First-principles data

* bare Ru(0001), reaction Ru(EtCp)2 → C14H17Ru* + H* (by C-H scission; Ru(EtCp)2 = bis(ethylcyclopentadienyl)ruthenium) at a full inhibitor layer of 3-hexyne (bound by hexyne → C6H9* + ½ H2; 3.2 per nm²), 1.57 nm² cell: optB88-vdW//r2SCAN+rVV10 (remark: not checked against measurements) reaction energy from the separated reactants to the adsorbed products 0.80 eV
* CHNH(a) → HCN(a) + H(a) on the Rh(111) facet: RPBE//rev-vdW-DF2 (remark: not checked against measurements) ΔE_rxn (species adsorbed separately) 0.18 eV